1. GaMgRu [I4mm, no. 107]: DFT-PBEsol minimum optical phonon frequency ω$_{min}$ at the Γ point (imaginary modes negative) 168.6 1/cm